First-principles data

clean Ru(0001), surface Ru atom (bonded to 9 Ru, and to Cl of the adsorbate; level with the adsorbate-free surface's top heavy atom; one of 3 alike) beside reacted HCl (split into Cl (on Ru) and H (on Ru)), coverage 0.99 per nm² | r2SCAN+rVV10 (remark: other products may be lower) | lower end of the Ru–Ru bond-length range: 2.58 angstrom | max. Ru-Ru bond distance: 2.73 angstrom | bond length between surface Ru and adsorbate Cl: 2.46 angstrom
gas-phase reaction Co(acac)(CO)2 → Co(acac)(CO) + CO, acac: acetylacetonato | a collision-limit estimate on ωB97M-V//PBE0-D3(BJ) (remark: not checked against measurements; a ground state's spin is unsure) | upper bound on log10(k∞/s⁻¹) at 200 °C: 9.2 | upper bound on log10(k∞/s⁻¹) at 300 °C: 10.6 | upper bound on log10(k∞/s⁻¹) at 400 °C: 11.6